## wurtzite ZnO (P63mc), Zn-site vanadium, net spin 0 μB at charge +3 and 1 μB at charge +2
HISS results
mass-weighted displacement ΔQ between the charge states (+3/+2): 2.38 amu^½ Å
largest displacement of an atom between the charge states (+3/+2): 0.10 Å

## c-BN, B-site C, net spin 0 μB at charge +1 and 1 μB at charge 0
DD-r2SCAN results
remark: one charge is never the lowest (negative U)
mass-weighted displacement ΔQ between the charge states (+1/0): 1.68 amu^½ Å
largest displacement of an atom between the charge states (+1/0): 0.31 Å

## zinc-blende GaP (F-43m), Hf on Ga's site, net spin 1 μB at charge 0 and 2 μB at charge -1
HSE06 hybrid DFT results
mass-weighted displacement ΔQ between the charge states (0/-1): 1.01 amu^½ Å
largest displacement of an atom between the charge states (0/-1): 0.03 Å

## interstitial oxygen near the interface between amorphous Al2O3 and the underlying amorphous SiO2, 4.7 Å into the amorphous Al2O3 from interface 1, bonded to 2 Al + 1 O at charge +1, bonded to 3 Al at charge -2
HSE06 hybrid DFT results
remark: one site in one model; a metastable level; includes a wider rearrangement of the stack; not converged with the cell's size; this method missed its lab check; includes rebonding
mass-weighted displacement ΔQ between the charge states (0/-1): 10.6 amu^½ Å